Simulation summary

Al$_{2}$Ga$_{4}$P$_{2}$As$_{3}$Sb [Cm, monoclinic] / SCAN (remark: doubtful: it includes the strain energy of another functional's geometry) / energy relative to the composition-weighted average of Ga$_{6}$P$_{2}$As$_{3}$Sb and Al$_{6}$P$_{2}$As$_{3}$Sb in their Cm forms: 5.440 meV per atom
Al$_{3}$Ga$_{3}$P$_{2}$As$_{3}$Sb [Cm, monoclinic] / LDA (remark: doubtful: it includes the strain energy of another functional's geometry) / energy relative to the composition-weighted average of Ga$_{6}$P$_{2}$As$_{3}$Sb and Al$_{6}$P$_{2}$As$_{3}$Sb in their Cm forms: -0.181 meV per atom